DFT results

1. SrSiO3 [P-1], Cr substituting for Si (site 3 of 3), 1 in 6: HLE17 calculated widest gap near the Fermi level 2.124 eV, calculated gap between filled and empty levels 2.124 eV
2. In4AlPAs4 [Cm], neutral As vacancy (site 4 of 4), 30-atom cell: r2SCAN calculated widest gap near the Fermi level 0.601 eV, calculated gap between filled and empty levels 0.000 eV